Calculated properties

formula, space group, case, method, remark, result, observed
yttrium oxyselenide, P-3m1, -, r2SCAN, -, net spin moment 0.00 μB/atom, -
Ba2NiThO6, Fm-3m, -, r²SCAN+U, -, D_calc 7.63 g/cc; energy above the convex hull of competing phases 69 meV per atom, -
hafnium diphosphide (111), Pnma, -, r2SCAN, -, work function Φ 4.31 eV, -
Sr2SiS4, P21/m, -, r2SCAN, -, D_calc 3.19 g/cc; cohesive energy of the solid 4.69 eV/atom, "density 3.18 g/cm³ (monoclinic, direct density measurement)"
YbPtZn, Pnma, -, r2SCAN, -, volume per atom 19.1 Å³/atom, -
palladium Σ = 11 (113) coincidence-site-lattice boundary containing yttrium, -, -, VASP (PBEsol), -, specific grain-boundary energy 0.235 J/m2; energy change on solute segregation -0.317 eV per solute; E_seg of the least bound solute -0.317 eV; dilation perpendicular to the boundary plane 0.719 Å, -
Na4BaO3, C2/m, "element: Na, temperature: 600, vacancies: 2", "PET-MAD corrected by r²SCAN, by classical dynamics", -, "log₁₀ Dtr of Na (or upper bound) at 600 K for a vacancy fraction of 2% on its sublattice (classical MD, DFT-corrected potential) -6.53 cm²/s; log₁₀ σ_Na (ionic, 600 K, 2% of Na sites vacant, value or upper limit) -1.09 log₁₀ of S/cm", -
Ge:Ga ([Ga] = 10^20.25 cm⁻³) grown at 900 °C, -, -, VASP (PBEsol), -, log10 p (cm^-3) 20.25, -
B2 cesium chloride, -, -, r2SCAN, -, D_calc 3.94 g/cc; energy above the convex hull of competing phases -324 meV per atom; cohesive energy of the solid 3.24 eV/atom, "density 3.99 g/cm³ (cubic), cohesive energy 649 kJ/mol (enthalpy of atomization)"
Ba2PdAu (001), P21/m, -, r2SCAN, -, surface energy γ 0.33 J/m2, -
4-fold vacancy in HfO2 (Δμ(O) = −1 eV), -, -, "VASP (PBEsol, Makov-Payne)", -, first-electron relaxation energy 1.11 eV; photoionization energy of the first trapped electron 2.94 eV; Eb 0.000 eV, -
CaDy2ThS6, P21/m, -, r2SCAN, -, G 41 GPa; elastic modulus 105 GPa, -
Li4TeI2, R-3m, -, r²SCAN+rVV10, without LO-TO splitting, highest phonon wavenumber at q = 0 (without LO–TO splitting) 353 cm⁻¹, -
Be-based ZIF with Br at ring position 2 and Cl at ring positions 4 and 5, -, -, PBE perturbation theory with r²SCAN-D4 force constants, -, static dielectric constant 2.73, -
TiP, P63/mmc, -, PBEsol, -, ΔHf -1.28 eV/atom, "formation enthalpy -283 kJ/mol, or -1.47 eV/atom (hexagonal, 298 K)"
Ge recoil in SiC under −2% strain, -, -, VASP (LDA), -, displacement threshold 29.8 eV; e-beam energy at the onset of atomic displacement 616 keV; barrier to recombination 0.818 eV; pair relaxation volume 12.1 Å3, -